GFN1-xTB (tight binding) run on Ga2Al5As7 (C2), C2 order with 43% unlike pairs finished: total energy minus that of the C2 configuration in which 48% of pairs are unlike = 1.553 meV per atom
DFT-PBEsol run on In2B (Pnnm) finished: calculated electronic band gap = 0.00 eV
HSE06@PBE run on In2Mg3GeO8 (Cm), in the Cd3In2GeO8 lattice finished: calculated Eg^dir = 2.742 eV
WC run on K (Im-3m) finished: DOS near EF (about ±0.2 eV) = 0.748 states/eV per atom, average vF = 8.186 10⁵ m/s
DFT (r2SCAN) run on B3 AlP finished: lattice parameter a = 5.472 Å, density ρ = 2.349 g/cm3, average distance from each atom to its closest neighbor = 2.370 Å [experimental value: a = 5.451 Å (cubic), density 2.4 g/cm³ (cubic, 300 K)]
LAK run on HgSnSeTe (P4/mmm) finished: DOS near EF (about ±0.2 eV) = 0.224 states/eV per atom, average vF = 8.788 10⁵ m/s
revPBE+D3(BJ) run on ordered In0.2Ga0.8P0.4Sb0.6 (R3m) (remark: doubtful) finished: DOS near EF (about ±0.2 eV) = 0.029 states/eV per atom
GW (G0W0@PBE) run on ordered Mo0.5W0.5O3 (P4mm), -1.2% [110] uniaxial strain (remark: doubtful: the cells may differ in a second way, such as a distortion that only some of them made, so their differences needn't come from the stated change) finished: calculated electronic band gap = 1.03 eV
DFT-PBE run on RuCoSnAl (P4mm), +2% biaxial strain in the (001) plane finished: DOS near EF (about ±0.2 eV) = 0.368 states/eV per atom, spin polarization near EF = 3.20 %, maximum local spin moment = 0.550 μ_B, strain energy per atom = 10.55 meV per atom, direction-averaged in-plane stress σip (positive for tension) = 5.734 GPa
MACE-MPA-0 (machine-learned potential) run on WHfCAl (R3m) finished: cell volume per atom = 15.0 Å³ per atom
DFT-PBEsol run on ordered Ga0.5Al0.5As (R3m), in the GaAlP2 lattice finished: calculated Eg^dir = 1.310 eV
vdW-DF-C09 run on Al4Se3S (P3m1) finished: formation enthalpy = -0.80 eV per atom
DFT (LDA) run on NaICl2 (R-3m) finished: cell volume per atom = 27.2 Å³ per atom
MACE-MPA-0 (machine-learned potential) run on ordered MgZr0.5Ti0.5O3 (I4mm) (remark: without LO-TO splitting) finished: highest Γ-point phonon frequency = 850 cm⁻¹
PET-OMat-S (machine-learned potential) run on ordered Cd0.6Zn0.4S (R3m) finished: cell volume per atom = 23.7 Å³ per atom
AM05 run on CdS (P63mc) finished: calculated electronic band gap = 1.04 eV [experimental value: CdS (zincblende, F-43m): band gap 2.4 eV (300 K, direct)]